Simulation summary

With HSE, we obtain for Cr on Ga's site in zinc-blende GaP (F-43m) (charge 0, spin 3/2, about C3v symmetry, nucleus: P with 4 Ga at 2.35 to 2.36 Å, 5.9 Å from the atom with the most spin, mean of 3 alike) (remark: the isotropic part lacks core polarization) a principal ³¹P hyperfine value (smallest in size) of 5.89 MHz, a principal ³¹P hyperfine value (middle in size) of 6.09 MHz and a principal ³¹P hyperfine value (largest in size) of 7.12 MHz.